* monoclinic Nb2Y5LaO14 in C2/m: PBE (remark: doubtful) CBM effective mass 1.81 m0
* alpha-PtO2 in P-3m1, sheet, 1 layer: PBE+D3(BJ) CBM effective mass 1.52 m0
* monoclinic ZnNa2GeO4 in C2/m: AM05+U CBM effective mass 0.31 m0
* orthorhombic CdLi2SiO4 in C222_1: PBE CBM effective mass 0.48 m0
* orthorhombic ordered Sn0.5Si0.5O2 in C222_1: LDA CBM effective mass 0.55 m0
* monoclinic SnGe2SiO8 in C2: PBE CBM effective mass 0.57 m0
* monoclinic B8P3N5 in Cm: PBE+D3(BJ) CBM effective mass 0.42 m0
* monoclinic GeBiSbTe4 in C2/m: rev-vdW-DF2 CBM effective mass 0.10 m0
* triclinic ZnLiPTeSe3 in P1: PBEsol CBM effective mass 0.83 m0
* monoclinic AgP2SbSe6 in C2: PBE+D3(BJ) (remark: doubtful) CBM effective mass 0.51 m0
* trigonal ordered GaSe0.5S0.5 in P3m1: GLLB-SC (remark: doubtful) CBM effective mass 0.20 m0
* Bi3SbTe6 in Cm, sheet, 1 layer: PBE+D4 CBM effective mass 0.10 m0
* monoclinic Mg2GeSiN4 in Pc: LDA CBM effective mass 0.31 m0
* alpha-germanium monosulfide, two-dimensional structure, 1 layer thick: LDA CBM effective mass 0.26 m0
* 3R-molybdenum diselenide, two-dimensional structure, 1 layer thick: rev-vdW-DF2 (remark: doubtful) CBM effective mass 0.55 m0
* rhombohedral Zn3CdMg2O6 in R3: RPBE CBM effective mass 0.21 m0
* tetragonal LaSiGeNbO8 in I-4m2: PBEsol (remark: doubtful) CBM effective mass 5.93 m0
* monoclinic Sb4SSeTe4 in Pm: PBE+D3(BJ) (remark: doubtful) CBM effective mass 0.18 m0
* ZrGeSi2N4O2 in P1: mBJ CBM effective mass 1.61 m0
* monoclinic W4InScCu2O16 in C2: PBE (remark: doubtful) CBM effective mass 2.71 m0
* AgCu3O2 in R-3m: LDA CBM effective mass 0.95 m0
* monoclinic ordered Ga0.8Al0.2As in Cm: PBEsol (remark: doubtful: it relaxed to a cell whose proportions differ from the given one's by over 8%) CBM effective mass 0.04 m0
* monoclinic VHf3O8 in Cm: r2SCAN (remark: doubtful) CBM effective mass 4.76 m0
* BaSrHf2O6 in Cmmm: r2SCAN CBM effective mass 0.50 m0
* trigonal H2NiO2 in P-3m1: LDA CBM effective mass 1.48 m0
* GaAl4P2Sb3 in R3m: PBE+D3 (remark: doubtful) CBM effective mass 0.24 m0
* monoclinic Lu4S5O in C2: r2SCAN CBM effective mass 0.79 m0
* ScInN2 in C2/m: LDA CBM effective mass 0.45 m0
* Ga2Sc3InN6 in Cm: PBE (remark: doubtful) CBM effective mass 0.39 m0
* monoclinic H4MgCdO4 in C2/m: r2SCAN+D4 CBM effective mass 0.38 m0
* RbKSeBr3Cl3 in R3m: r2SCAN+D3(BJ) (remark: doubtful) CBM effective mass 0.45 m0
* rhombohedral CdPbSSe in R3m: PBE CBM effective mass 0.16 m0